Computed values

compound  symmetry  case  functional  remark  total magnetic moment per cell [μ_B]  maximum spin magnetic moment on a single atom [μ_B]
ordered Ga₀.₅Al₀.₅As  Pmc2₁  neutral missing Al atom (VAl), 32-atom simulation cell  PBE+D3(BJ)  doubtful  0.119  0.044
Y₂Sc₂AlN₅  Cm  Pb at the Sc position (PbSc) (site 1 of 2), doped with 25% lead  DFT-LDA  doubtful: the moment doesn't fit the electron count, so bands are partly filled on this k-mesh  0.594  0.070
β-Li3PO4  Pmn21  Si substituting for P, 1 in 4  revPBE  -  1  0.135
sillimanite (Al₂SiO₅)  Pnma  neutral missing Al atom (VAl) (4-fold site), 32-atom simulation cell  AM05  -  3  0.766